Computed values

DFT-r2SCAN predicts that half-Heusler CoZrAs has a net magnetic moment μ of 0.0 Bohr magnetons per atom.

DFT-r2SCAN gives In₂NiV₅ (I4/mcm, no. 140) a net magnetic moment μ of 0.0 Bohr magnetons per atom.

r²SCAN+U gives MoAsO₄ (Cc, no. 9) (remark: the magnetic order is undecided) a net magnetic moment μ of 0.2 Bohr magnetons per atom.

r²SCAN+rVV10 predicts that BiMo₃ (P3̄m1, no. 164) has a net magnetic moment μ of 0.0 Bohr magnetons per atom.